First-principles data

cubic V₂MoCr [#225], (1 1 0) surface, 8.4 Å film by DFT (PBEsol) -> E_surf 3.0 J/m2